Simulation summary

Pb2SnO3 [P21/m]
functional: rev-vdW-DF2
lattice parameter a: 4.996 angstrom
unit cell dimension b: 3.973 angstrom
lattice constant c: 11.88 angstrom
mass per unit volume: 8.183 g/cm3
mean nearest-neighbor separation: 2.265 angstrom
cell angle beta (conventional cell): 90.69 °

orthorhombic silver sulfide (Ag<sub>2</sub>S) [Cmcm]
functional: RPBE
calculated energy band gap: 1.29 eV
measured: Ag2S (P21/c): band gap 1.14 eV

CuAu-I-type GaAs<sub>0.5</sub>Sb<sub>0.5</sub>
functional: HSE06 hybrid DFT
calculated energy band gap: 0.66 eV
measured: GaAs0.5Sb0.5 (alloy, F-43m): band gap 0.81 eV

K2Be2AsP [P-6m2]
functional: DFT (PBEsol)
C13: 9.20 GPa
C33: 71.47 GPa
C44: 20.85 GPa